Simulation summary

LiCu2 (211) (space group Fd-3m) | r²SCAN | E_surf: 1.28 J m-2
SrMg3Zn12Te16 (space group I-4m2), (116) surface | r²SCAN | E_surf: 0.45 J m-2
Th5AsS4 (105) (space group Immm) | PBEsol | E_surf: 0.96 J m-2
Ba8GaRh7F40 (space group P-1), (-121) surface | r²SCAN | E_surf: 0.54 J m-2
antiperovskite La3InN (space group Pm-3m), (111) surface | r²SCAN | E_surf: 1.05 J m-2
MnNi2 (112) (space group I41/amd) | r²SCAN | E_surf: 2.31 J m-2
Ag7CuTa4Nb4O24 (100) (space group I4mm) | r²SCAN (remark: may be polar) | E_surf: 0.96 J m-2
Y2NiRh4B4 (010) (space group Fmmm), non-spin-polarized | r²SCAN | E_surf: 1.86 J m-2
LiNb2O5 (space group Cmcm), (100) surface | r²SCAN | E_surf: 0.84 J m-2
CdC2O2N2H6I2 (space group P-1), (01-2) surface | r2SCAN+rVV10 | E_surf: 0.23 J m-2
Ba7VW8O32 (111) (space group P1) | r²SCAN | E_surf: 0.50 J m-2
ordered Mg0.875Cd0.125Ta2O6 (010) (space group Fmmm) | r²SCAN | E_surf: 1.24 J m-2